Computed values

In experiments on unstrained Ag (Fm-3m), the plasma energy is 9 eV and the plasma energy is 9.2 eV (Drude fit with constant interband permittivity).
Task: estimate the GGA-PBEsol result for silver in Fm$\bar{3}$m (+1.5% biaxial strain in the (001) plane, other dimensions held).
Answer: Fermi velocity averaged over the Fermi surface 13.98 10⁵ m/s, directionally averaged bare plasma frequency 9.084 eV, free-carrier plasma energy in the ab plane 9.086 eV, free-carrier plasma energy in the c direction 9.080 eV, direction-averaged ρλ 8.480 10⁻¹⁶ Ω m² and in-plane ρλ product 8.464 10⁻¹⁶ Ω m²

Q: What does GGA-PBEsol give for trinickel silicide in Pm$\bar{3}$m (-0.8% uniaxial strain along [110])?
A: The Fermi velocity averaged over the Fermi surface is 1.687 10⁵ m/s, the directionally averaged bare plasma frequency is 1.832 eV, the direction-averaged ρλ is 24.65 10⁻¹⁶ Ω m², the strain energy is 0.684 meV per atom and the uniaxial normal stress (compression negative) is -2.709 GPa.

Task: estimate the MS2 result for CsCl-type IrAl (at 5 GPa).
Answer: Fermi velocity averaged over the Fermi surface 4.948 10⁵ m/s

Experimentally, unstrained Zn (P63/mmc) has a plasma energy of 10 eV.
Q: What does GGA-PBE give for hcp zinc in P6$_3$/mmc (-1.2% biaxial strain in the (0001) plane)?
A: The Fermi velocity averaged over the Fermi surface is 13.94 10⁵ m/s, the directionally averaged bare plasma frequency is 9.325 eV, the free-carrier plasma energy in the ab plane is 8.408 eV, the free-carrier plasma energy in the c direction is 10.93 eV, the direction-averaged ρλ is 9.081 10⁻¹⁶ Ω m² and the in-plane ρλ product is 10.64 10⁻¹⁶ Ω m².